Calculated properties

Formula & System & Functional & Remark & Segregation energy at the most stable site, relative to an interstitial site in bulk CoSi (negative = favourable) [eV] \\
\hline
B20 CoSi(001)/TiN(111) CSL heterointerface (Ti-terminated TiN) with interstitial O & 1 solute per 1.15 nm², 6:15 surface unit cell match, twist angle 0°, TiN strain 1.5% and -2.4% & r²SCAN & not checked against measurements; an idealized interface, with no sites tried inside the TiN; may not be fully relaxed; the host has moments that may be an artifact; the interface was relaxed in a higher electronic state & -4.00 \\
interstitial O at the coincidence interface of B20 CoSi(001) with Ta-terminated WC-type TaN(0001) & 1 solute per 1.54 nm², 8:21 surface unit cell match, twist angle 0°, TaN strain -0.5% and -1.5% & RPBE & not checked against measurements; an idealized interface, with no sites tried inside the TaN; the interface was relaxed in a higher electronic state & -3.50 \\